Calculated properties

- a shorted capacitor of tetragonal (P4mm) PbTiO3 (001) between Pt(001) electrodes, 17 cation planes thick, ending in TiO2, at -1% biaxial strain, fcc Pt strained to fit the film, abrupt single-domain model, planes counted from the interface that the polarization points away from: r2SCAN+rVV10 (remark: not checked against measurements) density of states at the Fermi level in cation plane 1 0.038 per eV per cation, density of states at the Fermi level in cation plane 2 0.0028 per eV per cation, density of states at the Fermi level in cation plane 3 0.00065 per eV per cation, density of states at the Fermi level in cation plane 4 3.5e-05 per eV per cation, density of states at the Fermi level in cation plane 5 1.3e-05 per eV per cation, density of states at the Fermi level in cation plane 6 1.5e-06 per eV per cation
- reaction BC* → B* + C* on Ru/Si-terminated CsCl-type RuSi(110): optB88-vdW//rev-vdW-DF2 (remark: not checked against measurements; the surface itself rearranges) reaction energy (each species adsorbed separately) 0.74 eV
- Al(CH3CH(CH2)CH3)3F* → Al(CH3CH(CH2)CH3)2F* + CH3CH(CH2)CH3* on the Al-terminated RuAl(100) surface: RPBE//rev-vdW-DF2 (remark: only an estimate, as no saddle converged) activation barrier from the adsorbed reactant 0.67 eV
- wurtzite ZnO (P63mc), Y on Zn's site, charge +1: DFT-HSE06 on-site force constant of Y (softest direction) 16.1 eV/Å², on-site force constant of Y (intermediate direction) 20.7 eV/Å², on-site force constant of Y (stiffest direction) 20.7 eV/Å²
- pristine (100) surface of TiN, reaction MoO2Br2 → MoO2Br* + Br* at a full inhibitor layer of bis(dimethylamino)dimethylsilane (bound by SiMe2(NMe2)2 → SiC4H12N* + C2H6N*; 1.1 per nm²), 1.78 nm² cell: r2SCAN+rVV10 (remark: not checked against measurements) reaction energy (from the separated reactants to the adsorbed products) -4.31 eV
- amorphous Al2O3 with 7.2 OH per nm², reaction O-H* + Mo(PhEt)2 → O-Mo(PhEt)(PhEt·H)* (Mo(PhEt)2 = bis(ethylbenzene)molybdenum) at a full inhibitor layer of acetic acid (bound by AcOH + OH* → C2H3O2* + H2O; 5.4 per nm²), less one molecule per cell,, 1.11 nm² cell, gas at 10 Pa: transition-state theory on HSE06-D3(BJ)//r2SCAN+rVV10 (remark: not checked against measurements; a surface atom is drawn up, over an unknown barrier; an unconfirmed saddle; one patch of a glass that a learned potential made; the product can fall back, so it assumes a further step that takes 1 s; the reference layer relaxed to a lower form; the slab has a lower form; with estimated vibrations) log10 of the net rate per site in s⁻¹, ignoring competing reactions (150 °C) -38.2, log10 of the net rate per site in s⁻¹, ignoring competing reactions (250 °C) -34.0, log10 of the net rate per site in s⁻¹, ignoring competing reactions (350 °C) -31.1
- glassy Ga2O3, Ga atom (bonded to 4 O; 3.69 Å from the defect) at interstitial H (charge -1; as H on metal; nearest metals Ga at 1.6 Å, Ga at 2.1 Å, Ga at 2.8 Å, Ga at 2.8 Å and Ga at 3.5 Å): LAK on r2SCAN geometries (remark: such values missed their lab check; a learned potential made the glass; usually not the lowest form at this charge) quadrupole coupling C_Q of ⁷¹Ga 15.0 MHz
- clean anatase TiO2(101), O atom (bonded to H and C; donating an H bond to O) of intact adsorbed HCOOH, coverage 0.86 per nm²: HSE06 ΔSCF on r2SCAN+rVV10 geometries core-level O 1s binding energy (from the vacuum level of the adsorbate-free surface, calibrated to one measured line) 539.23 eV, core-level O 1s binding-energy shift (relative to the substrate's own line) 3.58 eV